F absorbed interstitially just under the Si-terminated IrSi(011) surface, lattice axes b < a < c, F coverage 5.1 nm⁻² (4 atoms per cell), most weakly bound adatom in its most stable site up to 2.15 Å deep, other adatoms remaining on the surface
functional: r²SCAN+rVV10 on rescaled rev-vdW-DF2 geometries
remark: the same calculation in rev-vdW-DF2 missed its lab check on pure metals; a host atom moved far off its site
energy difference ΔE with respect to F at the surface adsorption site: 3.83 eV

ordered Mg0.125Zn0.875Se (space group No. 216), rhodium-on-magnesium substitution, chemically ordered alloy
functional: DFT-HSE06
remark: less sure for a partly filled d or f shell; the host's gap may be too narrow
(+/0) level relative to the valence band maximum: 0.37 eV
(+/0) level's depth below the conduction band minimum: 2.13 eV
(0/−) level relative to the valence band maximum: 2.11 eV
(0/−) level's depth below the conduction band minimum: 0.39 eV